Formula  Space group  Functional  Remark  Result
Co2TmSi2  I4/mmm, tetragonal  r2SCAN meta-GGA  metallic, and in good metals electrons carry most of the heat  K/G 1.49; longitudinal wave velocity 6.22 km/s; shear sound velocity 3.70 km/s; average speed of sound 4.10 km/s; Debye temperature (Θ_D) 505 K; minimal lattice thermal conductivity (k_min) 1.3 W/mK
Ba4N2BrCl  R-3m, rhombohedral  r2SCAN+rVV10  -  splitting of the top two valence bands 0.01 eV